1. LiNOSi (Pca21): PBE mean electron mass 0.50 m_e
2. Ca4OPSb (I4mm): LDA mean electron mass 0.23 m_e
3. InN5Sc2Y2 (R3m), biaxially strained by +1.5% in the (0001) plane, cell otherwise fixed: PBEsol mean electron mass 0.35 m_e
4. β-cristobalite silicon dioxide (Fd-3m): PBE mean electron mass 0.59 m_e; vs experiment: SiO2 (amorphous): electron mass = 0.5 m_e (film, tunnelling effective mass, thermally grown thin oxide, Fowler-Nordheim tunnelling)